Computed values

| Crystal | Space group | Theory | Result |
|---|---|---|---|
| post-perovskite GeMgO3 | Cmcm | the study of doping limits (r2SCAN, against HSE06's band edges) | p-type doping limit above the valence-band top 1.27 eV; n-type doping limit below the conduction-band bottom 1.12 eV |
| LiCuAl2O4 | I-4 | r²SCAN | net moment 0.00 μB per atom |
| CuHgInTe3 | Cm | r²SCAN | net moment 0.00 μB per atom |
| MoSSe | P-3m1 | r2SCAN+D4 | step in the vacuum level across a free layer 0.75 eV |